the Ni-Cu-Sn compound Ni₃Cu₃Sn₂ (R3m) (at 3 GPa) was studied in r²SCAN, where its lattice constant a equals 4.185 Å, its lattice constant c equals 20.60 Å, its density equals 9.632 g/cm³ and its mean distance to the nearest neighbour equals 2.541 Å.
Within r²SCAN, Cu₂FCl (P4/mmm) (at 2 GPa) is found to have a theoretical band gap of 0.2 eV.
Within PBEsol, the bismuth indium oxide BiIn₃O₆ (R3) is found to have a hole mass (harmonic mean over directions) of 2.470 m_e.
Within PBEsol, the tantalum oxide Ta₂O₅ (Cmmm) (uniaxially strained by +1.6% along [100]) (remark: doubtful) is found to have a mean electron mass of 0.39 electron masses.
CSi3 (P3m1) was studied in PET-OMAD-S (machine-learned potential), where its volume equals 15 Å³ per atom.
Within PET-OMAD-S+D3(BJ) (machine-learned potential), the tin tungsten oxide SnWO₅ (I4mm) is found to have a lowest optical phonon at the zone centre (negative if imaginary) of -158.2 cm⁻¹.
Nb3C2 (P63/mmc) was studied in r²SCAN, where its density equals 7.487 g/cm³, its mean distance to the nearest neighbour equals 2.175 Å, its lattice constant a equals 3.176 Å, its lattice constant c equals 15.37 Å and its mean distance from the Nb site to its first shell of neighbours equals 2.211 Å.
the rhenium molybdenum oxide ReMoO₆ (Cmmm) was studied in RPBE+U (remark: doubtful), where its density of states within about 0.4 eV of the Fermi level equals 0.219 states/eV per atom.
Sc2ZrAs2Se2 (Pmmm) (-2% biaxial strain in the (001) plane) was studied in LDA, where its volume equals 20 Å³ per atom.
the W-Re compound W₃Re (P2/m) (biaxial ε_∥ = +2%, (001) plane) was studied in EAM (force field), where its energy relative to the unstrained cell equals 24.07 meV/atom and its mean in-plane stress, positive in tension equals 12.12 GPa.
Within PBEsol, brookite TiO₂ (Pbca) (biaxial ε_∥ = +0.8%, (010) plane) is found to have a longest distance from O to its first shell of neighbours of 2.062 Å and a strain normal to the (010) plane of -0.904 %.
CuInO2 (P4mm) was studied in LAK, where its density of states within about 0.2 eV of the Fermi level equals 0.351 states/eV per atom and its mean Fermi velocity equals 5.034 10⁵ m/s.
Within AM05, K2CuFeBr6 (P4/mmm) is found to have a theoretical band gap of 0.0 eV.
Within LDA, the tungsten molybdenum selenide WMoSe₄ (P-6m2) (biaxial ε_∥ = -1.2%, (0001) plane) is found to have a volume of 19 Å³ per atom.
Pb2MoO5 (C2/m) was studied in HSE06@PBE, where its theoretical smallest direct gap equals 4.200 eV.
Within PBEsol, PbHf2SiO8 (P3m1) is found to have an energy of formation of -2.4 eV per atom.